DFT results

Compound; Space group; Case; Theory; Remark; Result
ZrSiO4; I41/amd; F on O's site next to interstitial H, charge +1, spin 1/2, about C1 symmetry, nucleus: O with 1 Si at 1.61 Å and 2 Zr at 2.21 to 2.23 Å, 2.21 Å from the atom with the most spin; DD-PBE0 on HSE06 geometries; this charge is never the stable one; "isotropic ¹⁷O hyperfine coupling a 2.39 MHz; axial ¹⁷O hyperfine coupling b (A∥ = a + 2b) -2.05 MHz; net spin on the atom (in its Voronoi cell) 0.039 electrons"
bare Si0.5Ge0.5(100), with buckled dimers (p(2×2)); -; "C atom (in C2H6N; bonded to 3 H and N; one of 2 alike) of reacted Sn(NMe2)4 (split into C6H18N3Sn (on Ge and Si) and C2H6N (on Si)), coverage 0.82 per nm²"; r2SCAN on r2SCAN+rVV10 geometries; "one random arrangement of the alloy; other products may be lower"; "Bader charge of C (ground state) 0.31 e; Bader charge of C (with the core hole, counting its charge) -0.78 e; adsorbate's gain of Bader electrons with the core hole (which overstates the charge transfer) 0.14; range of the initial-state C 1s shifts over the like atoms (highest less lowest) 0.20 eV"